At the DFT (PBEsol) level, BaPtAl (P-6m2) shows a lattice constant a of 4.319 Å, a lattice constant c of 4.930 Å, a density of 7.493 g/cm³, a mean distance to the nearest neighbour of 2.831 Å and a mean distance from Ba to its 12 nearest neighbours of 3.506 Å.
According to PBE+D3(BJ), a sheet of InTe (two layers, parallel, Te over Te) has a lattice constant a of 4.291 Å, a mean distance to the nearest neighbour of 2.815 Å, a height between the outermost atoms of 15.23 Å and a spacing of the two layers' centres of 9.631 Å.
At the HSE06 hybrid DFT level, a two-dimensional crystal of STeW (parallel-stacked bilayer, S on top of W) (remark: doubtful) shows an ionization potential of 3.4 eV.
At the DFT (PBE) level, anatase-type O2Zr (I41/amd) shows a lattice constant a of 4.032 Å, a lattice constant c of 10.77 Å, a density of 4.674 g/cm³, a mean distance to the nearest neighbour of 2.084 Å and a mean distance from Zr to its 6 nearest neighbours of 2.111 Å. Measurements on O2Zr (phase not stated) find a density of 5.89 g/cm³.
At the DFT (PBEsol) level, AlGaPAs (P-4m2) (4 + 4 superlattice) shows a volume of 21 Å³/atom.
At the r2SCAN+rVV10 level, a two-dimensional crystal of molybdenum telluride MoTe2 shows a calculated smallest direct gap of 1.217 eV.
According to PET-OMat-S (machine-learned potential), the platinum ruthenium nickel germanide PtRuNi2Ge4 (Pm) has a bulk modulus of 140 GPa.
According to vdW-DF-cx, BrClPd (R-3m) (superlattice with 2/2 periodicity) has a formation energy of -0.5 eV/atom.
At the LAK level, the titanium tantalum carbide TiTaC (Cmmm) shows a density of states within about 0.4 eV of the Fermi level of 0.399 states/eV per atom.
According to DFT (PBEsol), CdZnO2 (P3m1) has a volume of 14 Å³/atom.
According to DFT (PBE), MgVAs2 (P63/mmc) has a magnetic moment of 0.2 μB/atom.
According to DFT (PBEsol), Mg2ZnCdTe4 (P-4m2) (3 + 3 superlattice) has a density of 4.748 g/cm³, a mean distance to the nearest neighbour of 2.738 Å, a lattice constant a of 4.493 Å, a lattice constant c of 38.30 Å, a mean distance from Cd to its 4 nearest neighbours of 2.803 Å and a mean distance from Zn to its 4 nearest neighbours of 2.668 Å.